DFT results

| formula | method | remark | log10 of the backward rate constant in s⁻¹ (300 °C, per site at unit coverages) |
|---|---|---|---|
| surface reaction between MoF6* and SiH3* giving MoF5* and SiH3F* on molybdenum (321) | harmonic transition-state theory on optB88-vdW//rev-vdW-DF2 | the same calculation in rev-vdW-DF2 missed its lab check on barriers; only an estimate, as no saddle converged; a reactant or product has no intact minimum | -3.9 |